Computed values

DFT-LDA gives Rb2SeCl6 in Fm-3m a heat of formation of -1.37 eV per atom.

PET-OMAD-S (machine-learned potential) gives hexagonal Sc₂PBi in P6₃/mmc, #194 a heat of formation of -1.17 eV per atom.

r2SCAN meta-GGA gives Ag3NbSe4 in P-43m a cell volume per atom of 29.8 A^3/atom.

r2SCAN meta-GGA predicts that orthorhombic molybdenum monocarbide in Cmcm, #63 has a cell parameter a of 3.025 angstrom, a lattice parameter b of 9.969 angstrom, a unit-cell parameter c of 2.986 angstrom, a ρ of 7.965 g/cc, an average nearest-neighbour interatomic distance of 2.130 angstrom and a shortest Mo nearest-neighbour distance of 2.130 angstrom. When MoC (γ, hexagonal, P-6m2) is measured, the density is 8.65 g/cm³.

PBE0+SOC predicts that rhombohedral ordered In₀.₅Ga₀.₂₅Al₀.₂₅As in R3m, #160 has a cell volume per atom of 25.6 A^3/atom.

LAK predicts that monoclinic CsNaO₂Cl in Cm, #8 (remark: doubtful: it includes the strain energy of another functional's geometry) has a heat of formation of -1.33 eV per atom.

DFT (PBEsol) predicts that KAgF6 in R-3m (at 3 GPa) has a static relative permittivity of 5.2.

DFT (PBEsol) predicts that orthorhombic RuGa₂ in Fddd, #70 has a cell volume per atom of 14.0 A^3/atom.

DFT (PBEsol) predicts that monoclinic LuNbSe₄ in P2/c, #13 has a cell volume per atom of 23.5 A^3/atom.

DFT (PBEsol) gives CaSc2O4 in P21/m a lowest optical-branch frequency at the BZ center (negative for an imaginary mode) of 93.06 cm⁻¹, a direction-averaged optical dielectric constant of 4.215 and a n_avg (long-wavelength limit, mean over directions) of 2.053.

LAK predicts that cubic W₇Ir in Pm3̄, #200 has a heat of formation of 0.04 eV per atom.

HSE06 hybrid DFT gives monoclinic Co₂CuAl₅ in Pm, #6 a density of electronic states g(E) within roughly 0.2 eV on either side of the Fermi level of 0.202 states/eV per atom.

AM05 predicts that NaNbF6 in Fm-3m has a calculated min. direct gap of 5.502 eV.

DFT (PBEsol) gives rhombohedral ordered In₀.₁₂₅Ga₀.₆₂₅Al₀.₂₅P in R3m, #160 a polycrystalline shear wave velocity of 3.525 km/s and a ΘD (elastic) of 423.8 K.

DFT (PBEsol) predicts that orthorhombic Ta₂NbWRu₂ in Cmmm, #65 (under 20 GPa pressure) (remark: without LO-TO splitting) has a highest Γ-point phonon frequency of 273 cm⁻¹.

HSE06 hybrid DFT gives CV2 in P-3m1 a density of electronic states g(E) within roughly 0.2 eV on either side of the Fermi level of 0.330 states/eV per atom and an avg. Fermi velocity vF of 2.839 10⁵ m/s.

r2SCAN meta-GGA gives Al6As5Sb in P-4m2 (remark: without LO-TO splitting) a highest Γ-point phonon frequency of 386 cm⁻¹.

DFT (PBEsol) predicts that tetragonal Au₄BC in P4/mmm, #123 has a heat of formation of 1.10 eV per atom.

HISS predicts that GeSi3 in P2/m has a calculated bandgap energy of 0.98 eV.

HSEsol gives orthorhombic CaZr₂TeO₈ in Cmmm, #65 ((001) biaxial strain, ε = -3%) a cell volume per atom of 12.0 A^3/atom.

SevenNet-l3i5 (machine-learned potential) predicts that cubic KSrP in F4̄3m, #216 (remark: without LO-TO splitting) has a highest Γ-point phonon frequency of 171 cm⁻¹.

MS1 predicts that tetragonal BaMg₂Cu₂ in I4/mmm, #139 (lattice fixed to that of CaMg₂Cu₂) has a density of electronic states g(E) within roughly 0.2 eV on either side of the Fermi level of 0.504 states/eV per atom.

WC gives tetragonal ordered KI₀.₂₅Cl₀.₂₅Br₀.₅ in I4̄, #82 a calculated min. direct gap of 4.157 eV.

r2SCAN meta-GGA gives LaGaOSeS in P21/m (remark: doubtful) a hole effective mass mh* harmonically averaged over directions of 0.615 m_0.

r2SCAN+SOC predicts that tetragonal ZrTi₂ZnIn₂ in I4/mmm, #139 has a cell volume per atom of 18.7 A^3/atom.

r2SCAN meta-GGA gives orthorhombic RhPtNi₂Cu₄ in Fmm2, #42 a density of electronic states g(E) within roughly 0.4 eV on either side of the Fermi level of 0.818 states/eV per atom, a spin polarisation near the Fermi level of -44.18 %, a maximum zone-centre phonon frequency ω_max of the modelled cell of 259.2 cm⁻¹, a max. atomic spin moment ms of 0.713 μ_B and an enthalpy of mixing ΔH_mix from the Pmm2 end members PtNiCu₂ and RhNiCu₂ of 0.509 meV/atom.

r2SCAN meta-GGA predicts that CsK2ScP2O8 in P-3m1 (+1.2% uniaxial strain along [11-20]) has a static relative permittivity of 9.5.

PET-MAD-S 1.6 (machine-learned potential) gives tetragonal LiZn₂GaMg in I4̄m2, #119 a heat of formation of -0.06 eV per atom.

DFT (PBEsol) gives monoclinic K₄HClBr₂ in P2/m, #10 (remark: doubtful) a hole effective mass mh* harmonically averaged over directions of 4.808 m_0.

r2SCAN meta-GGA gives orthorhombic Cu₃TaS₂Te₂ in Cmm2, #35 (ε_[010] = -1.5%, uniaxial) (remark: without LO-TO splitting) a highest Γ-point phonon frequency of 408 cm⁻¹.

r2SCAN+D4 predicts that monoclinic KAgO₂ in C2/c, #15 ((001) biaxial strain, ε = +0.5%) has a static relative permittivity of 6.1.

LMBJ predicts that tetragonal stannic oxide in I4̄, #82 has a calculated bandgap energy of 4.74 eV. When SnO2 (P42/mnm) is measured, the band gap is 3.6 eV (bulk).